Simulation summary

Q: What does HSE12+SOC give for GeTe4Ti in P21212 (remark: doubtful: the cell and its end members may not have kept one structure)?
A: The mixing energy relative to GeTe2 and TiTe2 in the Pbcn structure is 50.42 meV per atom.